Computed values

Ca₂GdO₃ [P-3m1, #164] was studied in r²SCAN (remark: not the ground state), where its volume per atom equals 14.0 Å3/atom.
Within rev-vdW-DF2, Ti₂TaNbGe₂ [P-4m2, #115] is found to have a volume per atom of 17.2 Å3/atom.